| Crystal | System | Theory | Remark | Intensity-weighted mean harmonic frequency [cm⁻¹] |
|---|---|---|---|---|
| α-cristobalite SiO2(101) with 4.9 single silanols per nm² | band of the umbrella of CH3 bonded to Si (3 modes per cell) at the reacting site before the step O-SiMe3* + ZnEt2 → O-ZnEt* + SiMe3Et (earlier: SiMe3(NMe2) binds at O-H and loses NMe2 as HNMe2), 1.6 nm² cell | rev-vdW-DF2 | such values missed their lab check in r2SCAN+rVV10 | 1243 |